compound & case & theory & remark & result \\
\hline
a-In–Ga–Zn–O with cation ratio In:Ga:Zn = 3:2:1 & O atom (neighbours In at 2.06 Å (which has 6 O), In at 2.06 Å (6 O), In at 2.13 Å (6 O); 3.76 Å from the defect) at interstitial H (charge -1; as H on metal; nearest metals Ga at 1.5 Å, In at 2.3 Å, Ga at 3.4 Å, Ga at 3.7 Å and Zn at 3.8 Å) & HSE06 ΔSCF on r2SCAN geometries & not checked against measurements; a learned potential made the glass; usually not the lowest form at this charge; includes a lasting rearrangement of the glass; without the cell's charged background, about 0.2 eV higher per unit of positive charge & core-level O 1s binding-energy shift (relative to its element's mean in the defect-free film) -0.90 eV \\
HfSiO$_{4}$ layer on the (001) surface of silicon & O atom (bonded to 1 Si at 1.62 Å and 1 Hf at 1.94 Å with an angle of 178°; 2.1 Å from the defect's centre; 0.5 Å into the amorphous HfSiO4 from the interface) at an O vacancy (charge 0; 0.4 Å into the amorphous HfSiO4 from the interface) in a stack & PBEsol ΔSCF on HSE06 geometries & atoms' shifts narrowly missed their lab check; one small model of the interface & core-level O 1s binding-energy shift (relative to the same atom without the defect) -0.44 eV; initial-state part of the O 1s shift (relative to the same atom without the defect) -0.33 eV; final-state (screening) part of the O 1s shift (relative to the same atom without the defect) -0.11 eV \\
bare Ta(110) surface & O atom (in CH2O; bonded to C, and to 2 Ta of the surface) of the adsorbed product of the step OMe* → H2C=O* + H* (earlier: OMe is adsorbed alone), 0.81 nm⁻² coverage & RPBE ΔSCF on r2SCAN+rVV10 geometries & not checked against measurements; the product may have lower forms & core-level O 1s binding-energy shift (relative to O bonded to H and C in gaseous MeOH, after adding the adsorbate-free surface's work function) -2.91 eV \\
hexagonal BN & Mg atom occupying a B lattice site adjacent to an O atom occupying a N lattice site, at the measured lattice, charge 0, atom: O with 2 B at 1.41 Å and 1 Mg at 1.92 Å, part of the defect & HSE06 ΔSCF on r2SCAN geometries & such values missed their lab check & core-level O 1s binding-energy shift (relative to O on N's site at charge +1) -2.98 eV \\
A-La$_{2}$O$_{3}$ & Bi atom occupying a La lattice site, charge -2, atom: O with 3 La at 2.26 to 2.34 Å, 3.4 Å from the defect & PBEsol ΔSCF on r2SCAN geometries & such values missed their lab check; metastable, as the same atoms form a lower defect & core-level O 1s binding-energy shift (relative to the same site in the perfect crystal) -0.65 eV; core-level O 1s binding-energy shift (relative to the mean over O's sites in the perfect crystal) -0.52 eV \\
amorphous gallium zinc oxide with an atomic Ga:Zn ratio of 2:1 & O atom (neighbours Ga at 1.83 Å (which has 4 O), Ga at 1.87 Å (4 O), Zn at 1.97 Å (4 O); 2.84 Å from the defect) at an O vacancy holding one H (charge +1; as H on metal; the missing O was bonded to 3 Ga; nearest metals Ga at 1.8 Å, Ga at 1.9 Å, Ga at 2.9 Å, Ga at 3.5 Å and Zn at 3.5 Å) & LAK ΔSCF on r2SCAN geometries & not checked against measurements; a learned potential made the glass; without the cell's charged background, about 0.2 eV higher per unit of positive charge & core-level O 1s binding-energy shift (relative to its element's mean in the defect-free film) 0.51 eV \\
m-HfO$_{2}$ & Y atom occupying a Hf lattice site adjacent to the Li interstitial, charge 0, atom: O with 1 Li at 1.97 Å, 3 Hf at 2.17 to 2.27 Å and 1 Y at 2.38 Å, 2.0 Å from the defect & PBEsol ΔSCF on r2SCAN geometries & such values missed their lab check & core-level O 1s binding-energy shift (relative to the same site in the perfect crystal) -0.08 eV; core-level O 1s binding-energy shift (relative to the mean over O's sites in the perfect crystal) 0.15 eV \\
gaseous dichlorodioxochromium (CrO2Cl2) & O atom (bonded to Cr; one of 2 alike), gas phase, single molecule & all-electron r2SCAN ΔSCF on r2SCAN+rVV10 geometries & - & core-level O 1s binding-energy shift (relative to O bonded to 2 H in gaseous H2O) -1.12 eV \\
amorphous HfO2 on amorphous SiO2 & O atom (bonded to 2 Si at 1.69 to 1.71 Å and 1 Hf at 2.40 Å; 3.3 Å from the defect's centre; 1.5 Å into the amorphous SiO2 from the interface) at interstitial O (charge -2; 1.4 Å into the amorphous SiO2 from the interface) in a stack & HSE06 ΔSCF & atoms' shifts narrowly missed their lab check; one small model of the interface; includes a wider rearrangement of the stack; includes this model's interface dipole & core-level O 1s binding-energy shift (relative to the mean line inside the amorphous HfO2 without the defect) 1.78 eV \\
W(001)/o-Hf$_{0.5}$Zr$_{0.5}$O$_{2}$/W(001) capacitor & O atom (bonded to 1 Hf at 1.98 Å and 1 Zr at 1.99 Å with an angle of 153°; 2.8 Å from the defect's centre; 4.2 Å into the orthorhombic Hf0.5Zr0.5O2 from the electrode's outer plane that the polarization points away from) at N on O's site (1.8 Å into the orthorhombic Hf0.5Zr0.5O2 from the electrode's outer plane that the polarization points away from) in a stack & PBEsol ΔSCF on r2SCAN geometries & atoms' shifts narrowly missed their lab check; one small model of the interface; the shift's zero is unsure by a few tenths of an eV & core-level O 1s binding-energy shift (relative to the mean line 3 to 5.5 Å from the metal in the orthorhombic Hf0.5Zr0.5O2 without the defect) -0.93 eV; initial-state part of the O 1s shift (relative to the mean line 3 to 5.5 Å from the metal in the orthorhombic Hf0.5Zr0.5O2 without the defect) -0.67 eV; final-state (screening) part of the O 1s shift (relative to the mean line 3 to 5.5 Å from the metal in the orthorhombic Hf0.5Zr0.5O2 without the defect) -0.26 eV \\
a-SiO$_{2}$ capped with 2.1 trimethylsiloxy and 2.1 OH groups per nm² & O atom (in CO; bonded to C) of reacted CO (turned into C2H3O (with CH3 from the slab, on Si)), 0.69 nm⁻² coverage & r2SCAN ΔSCF on r2SCAN+rVV10 geometries & not checked against measurements; one small patch, and a learned potential made the glass; the surface is metastable, as it has a lower form; other products may be lower & core-level O 1s binding-energy shift (relative to O bonded to C in gaseous CO) -6.11 eV; initial-state part of the O 1s shift (relative to O bonded to C in gaseous CO) -3.32 eV; final-state (screening) part of the O 1s shift (relative to O bonded to C in gaseous CO) -2.79 eV \\
amorphous In-Ga oxide (In:Ga = 1:5) & O atom (neighbours Ga at 1.93 Å (which has 5 O), Ga at 1.96 Å (4 O), In at 2.10 Å (6 O), In at 2.28 Å (6 O); 3.58 Å from the defect) at an O vacancy (charge +2; the missing O was bonded to 3 Ga; nearest metals Ga at 1.6 Å, Ga at 2.4 Å, Ga at 3.1 Å, In at 3.3 Å and Ga at 3.6 Å) & LAK ΔSCF on r2SCAN geometries & not checked against measurements; a learned potential made the glass; includes a lasting rearrangement of the glass; without the cell's charged background, about 0.2 eV higher per unit of positive charge & core-level O 1s binding-energy shift (relative to its element's mean in the defect-free film) 0.18 eV \\
hydroxylated bixbyite Y2O3(111), with 3.1 bridging OH per nm² & O atom (in C2H5O; bonded to C, and to Y of the surface; accepting 2 H bonds from O) of reacted EtOH (split into C2H5O (on Y) and H (on O)), coverage 0.52 per nm² & HSE06 ΔSCF on r2SCAN+rVV10 geometries & not checked against measurements; other products may be lower & core-level O 1s binding-energy shift (relative to O bonded to H and C in gaseous EtOH) -4.74 eV \\
amorphous In-Ga-Zn oxide (In:Ga:Zn = 2:3:1) & O atom (of a hydroxyl; neighbours Ga at 1.97 Å (which has 5 O), Ga at 1.97 Å (5 O); H at 0.974 Å; 0.97 Å from the defect) at interstitial H (charge +1; as a hydroxyl; nearest metals Ga at 2.4 Å, Ga at 2.5 Å, Ga at 2.9 Å, Ga at 2.9 Å and In at 3.4 Å) & r2SCAN ΔSCF & a learned potential made the glass; without the cell's charged background, about 0.2 eV higher per unit of positive charge & core-level O 1s binding-energy shift (relative to its element's mean in the defect-free film) 1.48 eV \\
nitrided 4H-SiC(11$\bar{2}$0)/SiO$_{2}$ stack & O atom (bonded to 1 H at 0.97 Å and 2 Si at 1.74 to 1.75 Å; bonded to the added H; 3.3 Å into the amorphous SiO2 from the interface) at interstitial H (charge +1; 3.1 Å into the amorphous SiO2 from the interface) in a stack & PBEsol ΔSCF on HSE06 geometries & atoms' shifts narrowly missed their lab check; one small model of the interface & core-level O 1s binding-energy shift (relative to the mean line inside the amorphous SiO2 without the defect) 3.82 eV; initial-state part of the O 1s shift (relative to the mean line inside the amorphous SiO2 without the defect) 3.62 eV; final-state (screening) part of the O 1s shift (relative to the mean line inside the amorphous SiO2 without the defect) 0.20 eV \\
monoclinic ZrO$_{2}$ & Al atom occupying a Zr lattice site adjacent to an Al atom occupying a Zr lattice site, charge -2, atom: O with 1 Al at 1.92 Å and 2 Zr at 2.13 to 2.16 Å, 1.9 Å from the defect & HSE06 ΔSCF on r2SCAN geometries & such values missed their lab check & core-level O 1s binding-energy shift (relative to the same site in the perfect crystal) -0.97 eV; core-level O 1s binding-energy shift (relative to the mean over O's sites in the perfect crystal) -0.72 eV \\
(10$\bar{1}$0)-oriented GaN whose outermost Ga atoms each carry one NH$_{2}$ and whose outermost N atoms each carry one H & O atom (bonded to N of the surface) of reacted O3 (split into H2NO (with NH2 from the slab, with no bond to the surface) and O2 (on Ga)), 1.01 nm⁻² coverage & PBEsol ΔSCF on r2SCAN+rVV10 geometries & not checked against measurements; other products may be lower; less sure, as electrons probably drifted into a level that the hole pulls down & core-level O 1s binding-energy shift (relative to O bonded to O in gaseous O3) -4.99 eV \\
amorphous indium zinc oxide with an atomic In:Zn ratio of 1:2 & O atom (neighbours Zn at 1.96 Å (which has 5 O), Zn at 1.97 Å (4 O), In at 2.13 Å (6 O), In at 2.25 Å (6 O)), non-defective cell, melt-quench realization 5 & HSE06 ΔSCF on r2SCAN geometries & not checked against measurements; a learned potential made the glass & core-level O 1s binding-energy shift (relative to its element's mean in the defect-free film) -0.48 eV \\
amorphous gallium zinc oxide with an atomic Ga:Zn ratio of 5:1 & O atom (neighbours Ga at 1.84 Å (which has 4 O), Ga at 1.98 Å (4 O), Ga at 2.12 Å (5 O), Ga at 2.25 Å (5 O); 2.4 Å from the defect) at an O vacancy holding two H (charge 0; as two H on metals; the missing O was bonded to 3 Ga; nearest metals Ga at 1.7 Å, Ga at 1.9 Å, Ga at 2.1 Å, Zn at 2.9 Å and Ga at 3.0 Å) & LAK ΔSCF on r2SCAN geometries & not checked against measurements; a learned potential made the glass & core-level O 1s binding-energy shift (relative to its element's mean in the defect-free film) -0.63 eV \\
a-In–Ga–Zn–O with cation ratio In:Ga:Zn = 1:3:6 & O atom (neighbours Ga at 1.77 Å (which has 4 O), Ga at 1.91 Å (4 O), Zn at 2.07 Å (4 O); 2.45 Å from the defect) at interstitial H (charge -1; as H on metal; nearest metals Zn at 1.7 Å, Ga at 1.7 Å, Zn at 2.5 Å, Zn at 2.9 Å and Zn at 3.1 Å) & LAK ΔSCF on r2SCAN geometries & not checked against measurements; a learned potential made the glass; usually not the lowest form at this charge; without the cell's charged background, about 0.2 eV higher per unit of positive charge & core-level O 1s binding-energy shift (relative to its element's mean in the defect-free film) -0.40 eV \\
bare Cu(111) surface & O atom (bonded to P, and to Cu of the surface) of intact adsorbed BuPO3H2, 0.67 nm⁻² coverage & RPBE ΔSCF on r2SCAN+rVV10 geometries & not checked against measurements & core-level O 1s binding-energy shift (relative to O bonded to P in gaseous BuPO3H2, after adding the adsorbate-free surface's work function) -0.71 eV \\
TiN(001)/amorphous Ta$_{2}$O$_{5}$/TiN(001) with an excess of 5.2 O atoms nm⁻² & O atom (bonded to 2 Ta at 1.88 to 1.97 Å with an angle of 138°; 2.5 Å from the defect's centre; 4.1 Å into the amorphous Ta2O5 from the electrode's outer plane) at interstitial O (1.8 Å into the amorphous Ta2O5 from the electrode's outer plane) in a stack & LAK ΔSCF on r2SCAN geometries & atoms' shifts narrowly missed their lab check; one small model of the interface; includes a wider rearrangement of the stack & core-level O 1s binding-energy shift (relative to the same atom without the defect) -0.57 eV \\
a-In–Ga–Zn–O with cation ratio In:Ga:Zn = 3:1:1 & O atom (neighbours In at 2.04 Å (which has 5 O), In at 2.08 Å (6 O), In at 2.10 Å (4 O); 2.67 Å from the defect) at an O vacancy holding one H (charge -1; as H on metal; the missing O was bonded to 2 In and 2 Zn; nearest metals Zn at 1.7 Å, In at 1.9 Å, Zn at 2.2 Å, In at 2.4 Å and Zn at 3.3 Å) & r2SCAN ΔSCF & not checked against measurements; a learned potential made the glass; it may ionize in a larger cell; metals trap two of the electrons, and in HSE06 such forms are almost never as stable as charge +1; without the cell's charged background, about 0.2 eV higher per unit of positive charge & core-level O 1s binding-energy shift (relative to its element's mean in the defect-free film) -0.57 eV \\
TaN(001)/a-Al$_{2}$O$_{3}$/TaN(001) MIM structure & O atom (bonded to 4 Al at 1.87 to 2.10 Å; 5.4 Å into the amorphous Al2O3 from the electrode's outer plane) in a stack & r2SCAN ΔSCF & atoms' shifts narrowly missed their lab check; one small model of the interface; the stack has a lower, rebuilt form; the shift's zero is unsure by a few tenths of an eV & core-level O 1s binding-energy shift (relative to the mean line 3 to 5.5 Å from the metal in the amorphous Al2O3) -0.03 eV \\